According to r²SCAN, a Mg_Sc center (site 2 of 2) in Sc2Au2SnGe (P-4m2) (site fraction 1/8) has a length of lattice vector a of 4.497 angstrom, a lattice parameter c of 6.333 angstrom, an average of the 4 shortest interatomic distances from the doping site of 2.707 angstrom and a lattice volume change on a per-atom basis of -0.067 %.
According to GGA-PBE, R8 Ge has a length of lattice vector a of 10.02 angstrom, a lattice parameter c of 5.968 angstrom, a density of 5.579 g/cm³, a mean distance to the closest neighbouring atom of 2.511 angstrom and a closest contact distance among atoms other than hydrogen of 2.506 angstrom. Experiment gives Ge (Fd-3m) a density of 5.323 g/cm³ (at STP).
According to GGA-PBE, Cu3Pt (Pm-3m) has a length of lattice vector a of 3.728 angstrom. As measured, Cu3Pt (Pm-3m) has a = 3.682 Å (ordered Cu3Au type).
At the PBE+D3(BJ) level, a Bi_Te center (site 1 of 2) in Pt3Se4Te2 (P3m1) (site fraction 1/8) shows a length of lattice vector a of 3.875 angstrom, a lattice parameter c of 14.66 angstrom, an average of the 3 shortest interatomic distances from the doping site of 2.747 angstrom and a lattice volume change on a per-atom basis of 0.342 %.